Simulation summary

At the HSE06 level, Cd3SnSi2O8 in C2/m (on the lattice of Mg3SnSi2O8) shows a computed minimum direct band gap of 2.816 eV and a median optical transition energy of 10.01 eV.

According to r2SCAN, HfAl₂F₈ in C2/m, #12 has a computed minimum direct band gap of 2.898 eV.